| formula | symmetry | method | Curie Weiss temperature [K] |
|---|---|---|---|
| Ba2CeTcO6 | Fm-3m | r2SCAN | -222 |